DFT results

CuSc2Se (P21/m, monoclinic) by BEEF-vdW → DOS within ~0.4 eV of E_F 0.766 states/eV per atom
Y2IrRh (P4/mmm), Pt substituting for Rh, 1 in 8 by hybrid DFT (HSE06) → DOS within ~0.4 eV of E_F 0.344 states/eV per atom
Nb3WSi2C6 (P3m1) by hybrid DFT (HSE06) → DOS within ~0.4 eV of E_F 0.306 states/eV per atom
CuCo2MnN (P2/m, monoclinic), copper-site cadmium, 1 in 6 by hybrid DFT (HSE06) → DOS within ~0.4 eV of E_F 0.187 states/eV per atom, DOS spin polarization near E_F -51.29 %, total spin magnetic moment of the cell 43.2 μB, maximum site-projected spin moment 3.600 μB
Hf2TaS4Se2 (P3m1), neutral Se-on-Ta antisite, 36-atom cell by DFT (r2SCAN) → DOS within ~0.4 eV of E_F 0.221 states/eV per atom
Hf2CoCu3Al2 (P3m1), Cd substituting for Cu (next to 3 Al, 3 Co, 1 Cu and 4 Hf), 1 in 12 by rev-vdW-DF2 → DOS within ~0.4 eV of E_F 0.507 states/eV per atom
PdBaN (P42/mmc, tetragonal), nitrogen-site carbon, 1 in 8 by vdW-DF-cx → DOS within ~0.4 eV of E_F 0.417 states/eV per atom
Ni2FeMn (P4/mmm, tetragonal) by r²SCAN+rVV10 → DOS within ~0.4 eV of E_F 0.673 states/eV per atom, maximum site-projected spin moment 3.565 μB
MnCuTe2 (P-4m2, tetragonal), manganese-site cadmium, 10% Cd by DFT (r2SCAN) → DOS within ~0.4 eV of E_F 0.468 states/eV per atom, DOS spin polarization near E_F 57.12 %, total spin magnetic moment of the cell 35 μB, maximum site-projected spin moment 4.308 μB
Ti3Te5 (P-1, triclinic) by BEEF-vdW → DOS within ~0.4 eV of E_F 0.754 states/eV per atom
FeZr3N (Cmcm, orthorhombic), iron-site cobalt, 1 in 6 by GAM → DOS within ~0.4 eV of E_F 0.831 states/eV per atom, DOS spin polarization near E_F -17.00 %, total spin magnetic moment of the cell 5.908 μB
Lu2MgGe2 (P4/mbm, tetragonal), germanium-site indium, 1 in 12 by AM05 → DOS within ~0.4 eV of E_F 0.343 states/eV per atom
W14TaZr (Cmmm, orthorhombic), neutral tungsten vacancy (site 6 of 6), 32-atom cell by BEEF-vdW → DOS within ~0.4 eV of E_F 0.521 states/eV per atom
Al6Cu2AgNi (P3m1, trigonal) by DFT-PBEsol → DOS within ~0.4 eV of E_F 0.266 states/eV per atom
Pd3NiSi4 (Pm), Ga substituting for Si (site 2 of 4), 1 in 16 by r²SCAN+SOC → DOS within ~0.4 eV of E_F 0.268 states/eV per atom
Ta2WSe2Te4 (P3m1) by HSEsol → DOS within ~0.4 eV of E_F 0.451 states/eV per atom